First-principles data

rhombohedral Ti₂TaVC₄ (space group R3̄m, No. 166)
functional: r²SCAN
mean atomic volume: 10.1 Å³ per atom

tetragonal MgCd₂Zn₂Se₅ (space group I4̄m2, No. 119)
functional: GGA-PBEsol
elastic constant C13: 48.02 GPa
elastic constant C33: 72.99 GPa
elastic constant C44: 26.05 GPa
isotropic Poisson ratio (VRH): 0.346
polycrystalline longitudinal sound velocity: 3.995 km/s
transverse elastic wave velocity in the polycrystal: 1.940 km/s

orthorhombic SrAl₂Te₄ (space group Cccm, No. 66)
functional: r²SCAN
formation energy from the elements: -1.02 eV atom⁻¹

tetragonal Mg₄PdAl (space group I422, No. 97)
functional: PET-OMAD-S (machine-learned potential)
mean atomic volume: 19.4 Å³ per atom